DFT results

Crystal & Space group & Case & Functional & Net magnetic moment [μB per atom] \\
\hline
CoAlGe & P4/nmm & under biaxial strain of +2% in the (110) plane & r2SCAN+rVV10 & 0.19 \\
Fe3GaSi2 & P6/mmm & -1.6% biaxial strain in the (0001) plane & r2SCAN+SOC & 0.00 \\